At the PET-OMat-S (machine-learned potential) level, the La-Y-Rh-Pd compound LaYRhPd in Amm2 shows a formation enthalpy of -0.8 eV per atom. According to MACE-MPA-0 (machine-learned potential), 2H-AuAlO2 in P63/mmc (remark: without LO-TO splitting) has an ω_max(Γ) of 648 1/cm. According to PET-OMAD-S (machine-learned potential), the Ca-Cu-Au compound CaCu₂Au₃ in P6/mmm has a formation enthalpy of -0.3 eV per atom. According to PBEsol, SrInCuS3 in Cmcm has a theoretical smallest valence-to-conduction band gap at the same k-point of 0.587 eV. At the r2SCAN level, ZrZnAl2 in P4/mmm shows an a-axis lattice constant of 4.077 angstrom, a length of lattice vector c of 4.020 angstrom, a density ρ of 5.232 g/cm3 and a ⟨d_NN⟩ of 2.863 angstrom. According to PBEsol, the Fe-Ga-Al-Zn compound Fe₈Ga₂AlZn in P1̄ has an E_mix (ref. Fe₄GaAl and Fe₄GaZn, both C2/m) of -0.801 meV per atom, a polycrystalline Poisson's ratio ν (Hill average) of 0.325, a longitudinal sound velocity v_l (polycrystalline) of 5.833 km/s, a transverse sound velocity v_t of the polycrystalline aggregate of 2.971 km/s and a θ_D from elastic constants of 435.7 K. According to MS-PBEl, LaNiSiN in P4/nmm has a density of states within about 0.2 eV of the Fermi energy of 0.478 states/eV per atom. At the HSE06 level, BeCdZn₂Se₄ (beryllium cadmium zinc selenide) in R3m (same cell size and shape as BeCdZn₂S₄) shows a theoretical band gap of 2.5 eV. At the rSCAN level, TiSi₂C₃ in P3m1 (+0.5% biaxial strain parallel to (101̄0)) shows a theoretical band gap of 1.4 eV. At the PBEsol level, ordered Cs₀.₅Na₀.₅H in R3m (remark: doubtful) shows a hole eff. mass (directional harmonic avg.) of 0.786 m_e. According to HSE06, the Ca-Ag-Au compound Ca₈AgAu₃ in P422 has a theoretical band gap of 0.0 eV. At the r2SCAN level, the Ti-Fe-Au compound TiFe₄Au in F4̄3m (remark: doubtful) shows a total magnetic moment per atom of 1.5 μB per atom. At the r2SCAN level, Ba₃SSe₂ in P3̄m1 shows a formation enthalpy of -2.4 eV per atom. According to HSE06, La₃CoAl₃Si₂ (lanthanum cobalt aluminum silicide) in P6̄2m (remark: without LO-TO splitting) has an ω_max(Γ) of 291 1/cm. According to HSE06+D3(BJ), Zr2TaSe4Te2 in C2/m (remark: doubtful) has a density of states within about 0.2 eV of the Fermi energy of 0.266 states/eV per atom. According to MACE-MPA-0+D3(BJ) (machine-learned potential), Al₃VO₄Cl₄ in Fmm2 has a bulk modulus K of 32 GPa. At the PBE0 level, Ga4InN5 in Immm shows a bulk modulus K of 233 GPa. At the r2SCAN level, GaBP₂ in P4̄m2 (at 4 GPa) shows a theoretical smallest valence-to-conduction band gap at the same k-point of 0.919 eV. According to PBEsol, ordered Cd₀.₄Hg₀.₆Te in R3m (-3% (0001) biaxial strain, out-of-plane dimension fixed) (remark: without LO-TO splitting) has an ω_max(Γ) of 167 1/cm. According to r²SCAN+rVV10, Cs₂PbBr₄ (cesium lead bromide) in C2/m (-1% biaxial strain parallel to (010)) has a strain energy per atom of 0.722 meV per atom and an average in-plane normal stress (+ tensile, − compressive) of -0.297 GPa. According to HSE06, ordered Sc₀.₂₅In₀.₅Al₀.₂₅N in R3̄m (+1.2% biaxial strain parallel to (0001)) has a theoretical band gap of 2.9 eV. According to DD-RSH-CAM, In₂SeI₄ in I4/mmm has a theoretical smallest valence-to-conduction band gap at the same k-point of 2.186 eV. At the r2SCAN level, the Ti-Rh compound TiRh in P2/m shows a frequency of the lowest Γ-point optical mode (negative values denote imaginary frequencies) of 102.9 1/cm. At the WC level, hR24-tungsten triboride in R3̄m shows a density of states within about 0.2 eV of the Fermi energy of 0.099 states/eV per atom.